First-principles data

formula & symmetry & case & functional & remark & result \\
\hline
ZnGa$_4$As$_4$S (11-20) surface & R3m & - & r²SCAN+rVV10 & - & ionization energy 5.28 eV \\
HfZr3N4 & P-3m1 & - & r2SCAN & - & magnetic moment 0.00 μ_B/atom \\
MgZn$_2$N$_2$ & P-3m1 & - & r²SCAN+rVV10 & - & shear modulus of elasticity 69 GPa; Young modulus 179 GPa \\
Cu$_2$MoO$_5$ & C2/m & - & Boltzmann equation in r²SCAN+U & - & mean relative phonon linewidth at 300 K (r2SCAN+U) 5.1 % \\
SrMgBi2 & I4/mmm & (103) surface & r2SCAN & - & specific surface energy 0.48 J/m^2 \\
FeV$_2$O$_6$ & C2/c & element: Fe & PBEsol+U+V (U and V by linear response) & - & maximum local magnetic moment (PBEsol+U+V) 3.43 μB \\
LaMoO$_3$ & Pnma & - & r²SCAN+U+rVV10 & without scattering by spins & κ$_{ph}$,a (300 K, r2SCAN+U BTE) 5.44 W/m-K; b-axis lattice thermal conductivity κ$_l$ at T = 300 K from Boltzmann transport theory at the r²SCAN+U level 5.20 W/m-K; phonon thermal conductivity in the c direction at 300 K from the BTE with r2SCAN+U force constants 5.59 W/m-K; average lattice thermal conductivity of the isotopically pure crystal at 300 K (BTE, r2SCAN+U) 5.46 W/m-K; lattice thermal conductivity along the most conductive direction at 300 K (BTE, r2SCAN+U) 5.59 W/m-K \\
Zr2Mo2C3 & R-3m & - & r2SCAN & - & E$_f$ -0.56 eV atom⁻¹ \\
Hf$_2$Ge$_3$Si & Pmma & - & the Boltzmann equation for a metal (on r²SCAN's electron-phonon coupling, with PBEsol's spin-orbit correction) & - & r2SCAN electron mean free path at 300 K, including any spin-orbit correction 10.6 nm; resistivity due to phonon scattering at 300 K, calculated with the r2SCAN functional and any correction for spin-orbit interaction 22.71 μΩ cm; 300 K resistivity of 8-nm-wide square nanowires from r2SCAN, corrected for spin-orbit interaction where applicable 36.5 μΩ cm; Drude momentum relaxation time of electrons at 300 K in r2SCAN, with any spin-orbit coupling correction included 14.2 fs; ρ$_{max}$/ρ$_{min}$ over crystal directions 3.87; e-ph-limited resistivity at 300 K, minimised over current direction 16.66 μΩ cm \\
BiSbSeBr & R-3m & - & HSE06 & - & calculated E$_g$^dir 0.10 eV \\
La$_3$MoO$_7$ & Pmn2$_1$ & - & r²SCAN+U with the gap of HSE06, with independent particles & - & film k at 365 nm 0.03; n (film, λ = 365 nm) 2.51 \\
RbSbBrF$_3$ (-111) surface & P-1 & - & r²SCAN+rVV10 & - & specific surface energy 0.28 J/m^2 \\
Bi$_2$ScS$_4$Br & C2/m & - & r²SCAN+rVV10 & - & bulk elastic modulus 39 GPa \\
Lu$_3$Al (11-22) surface & P6$_3$/mmc & - & r2SCAN & - & specific surface energy 1.34 J/m^2 \\
chalcopyrite MgGeAs$_2$ & - & temperature: 900, carriers: electrons, doping: 19 & phonons at Γ and the response to a field (r²SCAN+rVV10) & - & AMSET input static dielectric constant ε$_0$ 12.0; polar phonon effective energy ħω_eff 37 meV \\
Li$_2$SrCu$_2$P$_2$ & R-3m & - & r2SCAN & - & shear modulus of elasticity 50 GPa; Young modulus 120 GPa \\